Within r2SCAN, tetragonal YbZr<sub>2</sub>Ru<sub>3</sub> (P4/mmm) is found to have an Yb 5d orbital occupancy per atom of 2.1, an occupied Yb 5d band center relative to the Fermi level of -2.10 eV, an Yb 4f orbital occupancy per atom of 13.3, an occupied Yb 4f band center relative to the Fermi level of -1.26 eV, a Zr 4d orbital occupancy per atom of 2.9 and an occupied Zr 4d band center relative to the Fermi level of -2.53 eV.

Within r2SCAN+rVV10, monoclinic PdZrTe<sub>2</sub> (P2<sub>1</sub>/c) is found to have a Pd 4d orbital occupancy per atom of 9.3, an occupied Pd 4d band center relative to the Fermi level of -3.40 eV, a Zr 4d orbital occupancy per atom of 2.9, an occupied Zr 4d band center relative to the Fermi level of -2.70 eV, a Te 5s orbital occupancy per atom of 1.8 and an occupied Te 5s band center relative to the Fermi level of -11.31 eV.

Within r2SCAN, tetragonal NbNi<sub>9</sub>Al<sub>2</sub> (P4/mmm) is found to have a Nb 4d orbital occupancy per atom of 4.4, an occupied Nb 4d band center relative to the Fermi level of -3.59 eV, a Ni 3d orbital occupancy per atom of 8.9, an occupied Ni 3d band center relative to the Fermi level of -2.08 eV, an Al 3p orbital occupancy per atom of 2.4 and an occupied Al 3p band center relative to the Fermi level of -4.30 eV.

Within r2SCAN+U, monoclinic CeYbSi<sub>2</sub>O<sub>7</sub> (C2) is found to have an Yb 4f orbital occupancy per atom of 13.1, an occupied Yb 4f band center relative to the Fermi level of -1.69 eV, a Si 3p orbital occupancy per atom of 0.9, an occupied Si 3p band center relative to the Fermi level of -6.15 eV, an O 2p orbital occupancy per atom of 5.0 and an occupied O 2p band center relative to the Fermi level of -4.49 eV.

Within r2SCAN+U, tetragonal CuSO<sub>4</sub> (P-42c) is found to have a Cu 3d orbital occupancy per atom of 9.2, a copper 3d band centre (filled states only, valence band top at zero) of -3.48 eV, a S 3p orbital occupancy per atom of 1.2, a sulfur 3p band centre (filled states only, valence band top at zero) of -6.36 eV, an O 2p orbital occupancy per atom of 4.9 and an oxygen 2p band centre (filled states only, valence band top at zero) of -3.13 eV.

Within r2SCAN+rVV10, monoclinic RbFeCrTe<sub>3</sub> (P2<sub>1</sub>/m) is found to have a Te 5s orbital occupancy per atom of 1.8, an occupied Te 5s band center relative to the Fermi level of -11.30 eV, a Te 5p orbital occupancy per atom of 4.7 and an occupied Te 5p band center relative to the Fermi level of -2.84 eV.

trigonal LaGaGe (P3m1) was studied in r2SCAN, where its La 5d orbital occupancy per atom equals 2.1, its occupied La 5d band center relative to the Fermi level equals -2.47 eV, its La 4f orbital occupancy per atom equals 0.2, its occupied La 4f band center relative to the Fermi level equals -1.82 eV, its Ga 4s orbital occupancy per atom equals 1.1 and its occupied Ga 4s band center relative to the Fermi level equals -7.02 eV.

Within r2SCAN, monoclinic Cu<sub>4</sub>Zn<sub>5</sub>Ga (C2/m) is found to have a Ga 4p orbital occupancy per atom of 3.1 and an occupied Ga 4p band center relative to the Fermi level of -3.93 eV.

monoclinic Bi<sub>2</sub>Si<sub>2</sub>O<sub>7</sub> (C2/m) was studied in r2SCAN, where its O 2p orbital occupancy per atom equals 5.1 and its oxygen 2p band centre (filled states only, valence band top at zero) equals -3.46 eV.

Within r2SCAN, tetragonal PdCu<sub>6</sub>Au (P4/mmm) is found to have a Pd 4d orbital occupancy per atom of 9.5, an occupied Pd 4d band center relative to the Fermi level of -3.09 eV, a Cu 3d orbital occupancy per atom of 9.8, an occupied Cu 3d band center relative to the Fermi level of -2.59 eV, an Au 5d orbital occupancy per atom of 9.7 and an occupied Au 5d band center relative to the Fermi level of -5.20 eV.

Sm3OSF5 (Pm) was studied in r2SCAN, where its Sm 5d orbital occupancy per atom equals 1.2, its samarium 5d band centre (filled states only, valence band top at zero) equals -3.70 eV, its O 2p orbital occupancy per atom equals 4.9, its oxygen 2p band centre (filled states only, valence band top at zero) equals -1.50 eV, its S 3p orbital occupancy per atom equals 4.8 and its sulfur 3p band centre (filled states only, valence band top at zero) equals -0.81 eV.

Within r2SCAN+U, monoclinic Na<sub>2</sub>FeInO<sub>4</sub> (P2/m) is found to have an O 2p orbital occupancy per atom of 5.1 and an oxygen 2p band centre (filled states only, valence band top at zero) of -2.20 eV.